Simulation summary

compound & space group & system & method & electronic DOS in a window of about ±0.2 eV centered on the Fermi energy [states/eV per atom] & E$_{strain}$ [meV/atom] & mean in-plane stress (negative in compression) [GPa] \\
\hline
intermetallic Ta$_{3}$Nb$_{4}$ & I4/mmm & -2.4% biaxial strain in the (001) plane & HISS+SOC & 1.113 & 15.45 & -6.008 \\